Calculated properties

compound, space group, method, atomic volume [Å3/atom]
HgPb4S5, R-3m, r²SCAN, 25
HfZr2CN2, Immm, r²SCAN, 12